Calculated properties

## YHfNi (space group P4/nmm), (101) surface, 14.6 Å film
PBEsol results
density of electronic states g(E) within roughly 0.2 eV on either side of the Fermi level: 0.962 states/eV per atom

## VSn2 (101) (space group #140), 4.1-Å-thick slab
r2SCAN results
density of electronic states g(E) within roughly 0.2 eV on either side of the Fermi level: 0.568 states/eV per atom

## Ru4Rh (space group #164)
HISS results
density of electronic states g(E) within roughly 0.2 eV on either side of the Fermi level: 0.705 states/eV per atom

## Ta5Mo2 (001) (space group #12), 21.5-Å-thick slab
TASK results
density of electronic states g(E) within roughly 0.2 eV on either side of the Fermi level: 0.749 states/eV per atom

## TaFeTe2 (space group P3m1), sheet, 1 layer
PBEsol+SOC results
density of electronic states g(E) within roughly 0.2 eV on either side of the Fermi level: 0.576 states/eV per atom
highest spin magnetic moment among all atomic sites: 0.830 μB
highest atom-resolved orbital moment mL in absolute value: 0.027 μB

## BaInP, slab cut parallel to the (100) plane, around 8 Å in thickness, indices relative to the ordered structure's axes, outermost Ba exchanged for Ca
HSEsol results
density of electronic states g(E) within roughly 0.2 eV on either side of the Fermi level: 0.208 states/eV per atom

## Hf2N (space group Pnnm), (010) surface, 5.4 Å film
HSE06 results
density of electronic states g(E) within roughly 0.2 eV on either side of the Fermi level: 0.841 states/eV per atom

## Nb5Ru6Pt (001) (space group #71), 6.3-Å-thick slab
r2SCAN+SOC results
density of electronic states g(E) within roughly 0.2 eV on either side of the Fermi level: 1.022 states/eV per atom

## LaRh2P2 (100) (space group #129), 12.5-Å-thick slab
PBEsol results
density of electronic states g(E) within roughly 0.2 eV on either side of the Fermi level: 0.418 states/eV per atom

## SrYZn2Ga2 (11-20) (space group #164), 8.9-Å-thick slab
HSE06 results
density of electronic states g(E) within roughly 0.2 eV on either side of the Fermi level: 0.424 states/eV per atom

## Sc3NiAu2 (10-10) (space group #164), 8.0-Å-thick slab
HSEsol results
density of electronic states g(E) within roughly 0.2 eV on either side of the Fermi level: 0.491 states/eV per atom

## Ti4Ru5Al (space group P4/mmm), (101) surface, 6.0 Å film
PBEsol results
density of electronic states g(E) within roughly 0.2 eV on either side of the Fermi level: 0.510 states/eV per atom

## TaNb2 (010) (space group #65), 6.9-Å-thick slab
SCAN+rVV10 results
density of electronic states g(E) within roughly 0.2 eV on either side of the Fermi level: 1.313 states/eV per atom

## YSc2Ir3 (110) (space group #123), 6.8-Å-thick slab
HSE06 results
remark: doubtful
density of electronic states g(E) within roughly 0.2 eV on either side of the Fermi level: 0.362 states/eV per atom

## LaNiSb (space group #194)
r2SCAN+rVV10 results
density of electronic states g(E) within roughly 0.2 eV on either side of the Fermi level: 0.425 states/eV per atom

## YAuSi (10-10) (space group #189), 12.0-Å-thick slab
r2SCAN+rVV10+SOC results
density of electronic states g(E) within roughly 0.2 eV on either side of the Fermi level: 0.290 states/eV per atom

## Ag2Al (space group C2/c), (001) surface, 4.6 Å film
r2SCAN results
remark: doubtful
density of electronic states g(E) within roughly 0.2 eV on either side of the Fermi level: 0.371 states/eV per atom

## AlB2-type ZrB2 (space group P6/mmm), (10-11) surface, 12.9 Å film
MS-B86bl results
density of electronic states g(E) within roughly 0.2 eV on either side of the Fermi level: 0.204 states/eV per atom

## ScZr3Ru4 (10-10) (space group #166), 3.9-Å-thick slab
PBEsol results
density of electronic states g(E) within roughly 0.2 eV on either side of the Fermi level: 1.050 states/eV per atom

## Zr2TiN2 (space group #12)
LDA results
density of electronic states g(E) within roughly 0.2 eV on either side of the Fermi level: 0.442 states/eV per atom

## Ta4CN3 (space group #187)
LDA results
density of electronic states g(E) within roughly 0.2 eV on either side of the Fermi level: 0.347 states/eV per atom

## Cs3Te2Se2 (110) (space group #2), 4.4-Å-thick slab
PBEsol results
density of electronic states g(E) within roughly 0.2 eV on either side of the Fermi level: 1.559 states/eV per atom

## Sc2Rh4ZnSn (space group #166)
PBEsol results
density of electronic states g(E) within roughly 0.2 eV on either side of the Fermi level: 0.189 states/eV per atom
arithmetic mean of the Voigt and Reuss shear moduli: 81.83 GPa
polycrystalline Young's modulus (Hill): 212.6 GPa
elastic stiffness constant C11: 294.9 GPa
elastic stiffness constant C12: 122.0 GPa
elastic stiffness constant C13: 113.1 GPa

## LaPdGaAl (space group #160)
HSE06 results
density of electronic states g(E) within roughly 0.2 eV on either side of the Fermi level: 0.466 states/eV per atom
mean carrier speed at the Fermi energy: 5.223 10⁵ m/s

## TiTa2Nb6 (001) (space group #12), 10.0-Å-thick slab
HSE06 results
density of electronic states g(E) within roughly 0.2 eV on either side of the Fermi level: 1.034 states/eV per atom

## MgGa2Al2 (100) (space group #139), 8.2-Å-thick slab
PBEsol+D3 results
remark: doubtful
density of electronic states g(E) within roughly 0.2 eV on either side of the Fermi level: 0.368 states/eV per atom

## Pt2Cu (001) (space group #139), 16.7-Å-thick slab
SCAN+rVV10 results
density of electronic states g(E) within roughly 0.2 eV on either side of the Fermi level: 1.317 states/eV per atom

## TiIr2Ga (space group I4/mmm), (100) surface, 6.1 Å film
optPBE-vdW results
density of electronic states g(E) within roughly 0.2 eV on either side of the Fermi level: 0.909 states/eV per atom

## Mg4Au3Cu (11-20) (space group #166), 9.1-Å-thick slab
r2SCAN results
density of electronic states g(E) within roughly 0.2 eV on either side of the Fermi level: 0.353 states/eV per atom

## SrCa2Zn3 (space group P4/mmm), (110) surface, 10.4 Å film
vdW-DF3-opt2 results
density of electronic states g(E) within roughly 0.2 eV on either side of the Fermi level: 0.906 states/eV per atom

## MgLaNi2Si2 (11-20) (space group #164), 8.2-Å-thick slab
r2SCAN results
density of electronic states g(E) within roughly 0.2 eV on either side of the Fermi level: 0.725 states/eV per atom

## BaPtSi3 (100) (space group #107), 8.8-Å-thick slab
PBEsol results
remark: doubtful
density of electronic states g(E) within roughly 0.2 eV on either side of the Fermi level: 0.394 states/eV per atom